crystal & case & functional & remark & result \\
\hline
ZrSSe (S-Zr-Se upward) on PtSe$_2$, AbC BaC stacked heterobilayer & site order bottom to top, uppercase = anion, coherently strained layers & optB86b-vdW & not checked against measurements; sensitive to the choice of valence shells & ΔE vs. AbC AcB stacking -15.65 meV per unit cell; interlayer distance between facing atomic planes 2.994 Å \\
α-cristobalite SiO$_2$(101) surface with 4.9 single silanol groups per nm² & band of the skeletal bend at C bonded to O and Ru (mixed with the skeletal bend at Ru bonded to seven C and O; antisymmetric Ru-C stretch of C bonded to O and Ru; the 2nd highest in wavenumber of 3 such; one mode per cell) at the reacting site before the step O-Ru(C5H5)(CO)2* + H2O → O-Ru(OH)(CO)2* + CpH (earlier: RuCpEt(CO)2 binds at O-H and loses Et as C2H6), computational cell 1.6 nm² in area & r²SCAN+rVV10 & such values missed their lab check in r2SCAN+rVV10 & ν̃_harm 532 1/cm; harmonic wavenumber with deuterium substituted for hydrogen 531 1/cm \\
Cl loss from adsorbed AlCl3 to give AlCl2* and Cl* on the Al/Sc termination of Al3Sc(111) after preadsorption of 4.3 N(CH3)2/nm² & cell cross-section 1.16 nm^2 & rev-vdW-DF2 & this method missed its lab check on clean surfaces' barriers; the saddle has no imaginary mode on a rigid slab; the surface itself rearranges & apparent activation energy relative to the gas-phase reactant -0.97 eV \\
α-In$_2$Se$_3$-structured AlGaSe$_2$Te monolayer ordered Se-Al-Te-Ga-Se from its bottom face & polarization-flipped form, relaxed in-plane lattice, relative to polar (tetrahedral site at bottom) & r²SCAN+rVV10 & not checked against measurements; rough, as the gap is nearly or fully closed; the gap closes away from the polar form, so it's sensitive to the k-mesh; the polar form is unstable & energy relative to the polar phase -356.33 meV per 5-atom cell \\
Rh in place of one Mo atom 4.0 Å below the stepped Mo(321) surface & - & r²SCAN+rVV10 on rescaled rev-vdW-DF2 geometries & the same calculation in rev-vdW-DF2 missed its lab check on pure metals & substitutional energy of Rh at the Mo site (μ_Rh and μ_Mo from the pure solids) 0.53 eV \\
sapphire (aluminum(III) oxide) & interstitial Fe atom, charge state +1, 3 unpaired electrons, free-carrier scattering neglected, defect concentration 1 × 10²⁰ cm⁻³ & r²SCAN + T-matrix and Boltzmann transport & this method missed its lab check on dopants that give free carriers; the defect's scattering is probably a little low; leaves out scattering by the defect's spin or reorientation & lattice thermal conductivity perpendicular to the c axis at 300 K 27.6 W/mK; κ$_L$ ∥ c at 300 K 29.2 W/mK \\
(C_S)_2 complex on adjacent sites across the thickness of a free-standing 2H-WS$_2$ single layer & - & r²SCAN+rVV10 & a lower bound, as the guest's own compounds aren't counted; not checked against measurements & zero-charge formation energy under tungsten-rich conditions, with carbon from graphite 4.56 eV; zero-charge formation energy under sulfur-rich conditions, with carbon from graphite 7.11 eV \\
a-InGaZnO (In:Ga:Zn = 3:1:1) & O atom (bonded to 2 In and 1 Ga; 2.77 Å from the defect) at an O vacancy holding one H (charge +1; as H on metal; the missing O was bonded to 3 In and 1 Zn; nearest metals In at 2.1 Å, In at 2.2 Å, Zn at 2.2 Å, In at 2.4 Å and Ga at 2.9 Å) & DFT (r2SCAN) & such values missed their lab check; a learned potential made the glass & C_Q (e²qQ/h) of ¹⁷O 5.53 MHz; η (EFG) 0.49 \\